According to DFT (r2SCAN), Sc6As3TeSe2 in C2/m has a formation energy of -1.66 eV/atom.
At the DFT (r2SCAN) level, Ta4ZnC2As in P-6m2 shows a formation energy of -0.53 eV/atom.
At the DFT (r2SCAN) level, Y3Cu4Zn4 in Immm shows a formation energy of -0.29 eV/atom.
At the DFT (r2SCAN) level, Mg4Pd15Cu in P4/mmm shows a formation energy of -0.38 eV/atom.
At the DFT (r2SCAN) level, Ni3Pt4Zn2 in C2/m shows a formation energy of -0.30 eV/atom.
At the DFT (r2SCAN) level, HfMoCo4 in F-43m shows a formation energy of -0.08 eV/atom.
According to DFT (r2SCAN), ScTiPd4Al2 in P4/mmm has a formation energy of -0.88 eV/atom.
According to DFT (r2SCAN), KAg3Mg4F12 in Im-3 has a formation energy of -2.97 eV/atom.
At the DFT (r2SCAN) level, Ti3Cu4In in P4/mmm shows a formation energy of -0.10 eV/atom.
According to DFT (r2SCAN), Ca4CuAgN2 in Amm2 has a formation energy of -0.63 eV/atom.
At the r²SCAN+U+rVV10 level, MnF6 in P-1 shows a formation energy of -1.60 eV/atom.
At the DFT (r2SCAN) level, SrSc2(SeO3)4 in P-1 shows a formation energy of -1.98 eV/atom.
At the r²SCAN+rVV10 level, K2PbZrS4 in P2/m shows a formation energy of -1.47 eV/atom.
At the DFT (r2SCAN) level, CaMgF4 in C2/c shows a formation energy of -4.00 eV/atom.
At the DFT (r2SCAN) level, AuNpO5 in C2/m shows a formation energy of -1.60 eV/atom.
At the r²SCAN+rVV10 level, C6H14CuN2O5 in C2/c shows a formation energy of -0.55 eV/atom.